First-principles data

HSE predicts that the (1 0 0) facet of monoclinic Sc₅Y₂N₇ in C2/m, No. 12 (thickness t = 10.2 Å) has an EA of 1.9 eV. GGA-PBEsol predicts that a film, in (0001) orientation, of Gd₂O₃ (~12 Å thick) has an EA of 2.9 eV. r2SCAN+D3(BJ)-ATM gives the (0 1 0) facet of orthorhombic Al₂InSc₂N₅ in Imm2, No. 44 (thickness t = 8.8 Å) an EA of 2.3 eV. optB86b-vdW gives the (1 1 0) facet of cubic AuBa₂P in Fm-3m, No. 225 (thickness t = 16.5 Å) an EA of 2.7 eV. r²SCAN gives the (11-20) surface of AlGeP in P3m1 (7.8 Å film) an EA of 4.6 eV. optB88-vdW predicts that the (0 1 0) facet of monoclinic Al₂B₂N₃As in Cm, No. 8 (thickness t = 5.3 Å) has an EA of 4.0 eV. GGA-PBEsol gives the (11-20) surface of Cd2Zn2Se3Te in R3m (8.4 Å film) an EA of 4.1 eV. r2SCAN+D3(BJ)-ATM gives an isolated sheet of Mo₂SSe₂Te (remark: doubtful) an EA of 3.6 eV. HSEsol+SOC predicts that the (11-20) facet of hexagonal Rb₃OI in P6₃/mmc, No. 194 (thickness t = 11.6 Å) has an EA of 0.9 eV. GGA-PBEsol predicts that the (11-20) facet of trigonal Al₃InP₂Sb₂ in P3m1, No. 156 (thickness t = 10.4 Å) has an EA of 4.0 eV. HSE gives the (11-20) facet of rhombohedral Li₄NaNBr₂ in R-3m, No. 166 (thickness t = 7.6 Å) an EA of 1.9 eV. r2SCAN+rVV10 gives an isolated sheet of monoclinic Nb₂Sn₂PtS₁₀ in Cm, No. 8 (2-layer-thick film) an EA of 5.8 eV. HSE06+D3 predicts that an isolated sheet of monoclinic Sn₃O₄ in P2₁/c, No. 14 (1L nanosheet) has an EA of 2.1 eV. r²SCAN predicts that the (0 0 1) facet of monoclinic ReTl₂Cl₂Br₄ in C2/m, No. 12 (thickness t = 11.8 Å) (remark: not the ground state) has an EA of 4.7 eV. DFT-LDA predicts that an isolated sheet of orthorhombic Sn₇CdO₈ in Pmm2, No. 25 (2-layer-thick film) (remark: doubtful) has an EA of 4.3 eV. r²SCAN predicts that the (0 1 0) facet of monoclinic SnCdAsSb in Cc, No. 9 (thickness t = 13.4 Å) has an EA of 4.3 eV. GGA-PBEsol predicts that the (11-20) facet of rhombohedral NbFrF₆ in R-3, No. 148 (thickness t = 12.2 Å) has an EA of 3.9 eV. HSE06+D3 predicts that a sheet of Bi2S2Te in R-3m (1 layer) has an EA of 4.7 eV. r²SCAN gives the (1 0 0) facet of tetragonal Cd₄MgS₃Te₂ in I-4m2, No. 119 (thickness t = 6.5 Å) an EA of 3.9 eV. HSE12+SOC predicts that the (1 1 0) facet of tetragonal PtTiO₄ in I4₁md, No. 109 (thickness t = 13.8 Å) has an EA of 5.9 eV. r²SCAN predicts that the (1 0 0) facet of triclinic BaI₄ in P-1, No. 2 (thickness t = 17.2 Å) has an EA of 4.5 eV. r²SCAN predicts that the (1 0 0) facet of tetragonal Zn₃Mg₂S₅ in I-4m2, No. 119 (thickness t = 5.8 Å) has an EA of 3.3 eV. vdW-DF3-opt1 predicts that chlorine incorporated on the bromine sublattice (next to 3 Na and 3 Sn) in a sheet of SnNaBr₃ (on 1 of 12 sublattice sites) has an EA of 4.2 eV. HISS gives the (0 1 0) facet of monoclinic CdMgSSe in Cm, No. 8 (thickness t = 4.2 Å) an EA of 3.2 eV. HSE gives the (1 0 0) facet of tetragonal ZnBeGe₂As₄ in I-4, No. 82 (thickness t = 11.0 Å) an EA of 4.1 eV. HSE predicts that the (1 0 0) facet of monoclinic CrRbI₃ in C2/m, No. 12 (thickness t = 6.8 Å) (remark: doubtful: the cell's symmetry or starting geometry may have kept it from a lower structure) has an EA of 3.2 eV. r2SCAN+D3(BJ)-ATM predicts that the (11-20) facet of trigonal Ga₄NP₂Sb in P3m1, No. 156 (thickness t = 5.7 Å) has an EA of 4.3 eV. r²SCAN gives a (001) film of AgNiO2 (about 7 Å thick (on the ordered crystal's own axes), with Na for the outermost Ag) (remark: doubtful) an EA of 4.2 eV. HSE gives the (11-20) facet of rhombohedral Al₂In₂BAs₅ in R3m, No. 160 (thickness t = 8.0 Å) an EA of 3.8 eV. r2SCAN+D3(BJ) predicts that the (1 0 0) facet of tetragonal Cu₂MgGeSe₄ in I-42m, No. 121 (thickness t = 11.4 Å) has an EA of 5.2 eV. r²SCAN predicts that a film, in (110) orientation, of CuLa₃O₆ (thickness ≈ 10 Å, indices referred to the ordered cell) has an EA of 4.4 eV. HSEsol predicts that an isolated sheet of tetragonal MoCu₂Se₄ in P-42m, No. 111 (1L nanosheet) has an EA of 4.2 eV.